Simulation summary

monoclinic SnSi6C4Ge3 in Cm
functional: r2SCAN meta-GGA
density of states within about 0.4 eV of the Fermi energy: 0.131 states/eV per atom

orthorhombic YPtSi in Pnma, neutral antisite platinum on the silicon sublattice (PtSi), relative to the pure elements, supercell of 24 atoms
functional: rev-vdW-DF2
remark: doubtful: it includes the strain energy of another functional's geometry
ΔEf: 0.39 eV